First-principles data

## InGaZnO4 (amorphous, low density, 4.75 g/cm³), Ga atom (bonded to 4 O; 3.63 Å from the defect) at interstitial H (charge +1; as a hydroxyl; nearest metals In at 2.5 Å, In at 2.5 Å, Zn at 2.6 Å, In at 2.7 Å and In at 2.7 Å)
HSE06 on r²SCAN geometries results
remark: such values missed their lab check; a learned potential made the glass
quadrupole coupling C_Q of ⁷¹Ga: 22.3 MHz